Simulation summary

Within HSE06 on r2SCAN geometries, a Zn atom (bonded to 3 O at 1.87 to 1.94 Å) in low-density amorphous InGaZnO$_{4}$ (5.24 g/cm³) (defect-free, quenched sample 6) (remark: such values missed their lab check; a learned potential made the glass) is found to have a quadrupole coupling C_Q of ⁶⁷Zn of 48.0 MHz.

A Zn atom (bonded to 4 O at 1.94 to 2.05 Å) in non-crystalline In-Zn oxide of metal composition In:Zn = 1:3 (defect-free, quenched sample 4) was studied in HSE06 on r2SCAN geometries (remark: such values missed their lab check; a learned potential made the glass), where its quadrupole coupling C_Q of ⁶⁷Zn equals 22.2 MHz.

A Zn atom (neighbours O at 1.92, 2.00 and 2.12 Å; H at 1.63 Å; nearest metal Ga at 2.93 Å; 1.64 Å from the defect) at an O vacancy holding one H (charge -1; as H on metal; the missing O was bonded to 1 In, 1 Ga and 2 Zn; nearest metals Zn at 1.6 Å, In at 1.6 Å, Zn at 2.1 Å, Zn at 2.4 Å and Ga at 2.9 Å) in amorphous In-Ga-Zn oxide (In:Ga:Zn = 1:1:4) was studied in HSE06 on r2SCAN geometries (remark: such values missed their lab check; a learned potential made the glass; it may ionize in a larger cell; metals trap two of the electrons, and in HSE06 such forms are almost never as stable as charge +1; the sign means little, as η is near 1), where its quadrupole coupling C_Q of ⁶⁷Zn equals 24.5 MHz and its field-gradient asymmetry η equals 0.91.